| compound | system | theory | conduction band minimum below the vacuum level [eV] |
|---|---|---|---|
| tungsten(IV) selenide | 2D slab, lattice parameters set to WS2 values | DFT (PBE) | 3.4 |
| gallium monoselenide | 2D slab, biaxial in-plane strain ε = +1.5% | SCAN | 4.0 |